[r²SCAN] trigonal LaZn2S3 (space group P-3m1, No. 164): enthalpy of formation = -1.15 eV per atom
[r²SCAN] hexagonal Fr3OI (space group P6_3/mmc, No. 194): enthalpy of formation = -1.43 eV per atom